At the DFT (PBEsol) level, Co2Ge2Th (space group P4/nmm) (without spin polarization) shows an a of 4.076 Å, a lattice constant c of 9.601 Å, a calculated density of 10.31 g/cc and a nearest-neighbor distance averaged over all atoms of 2.512 Å.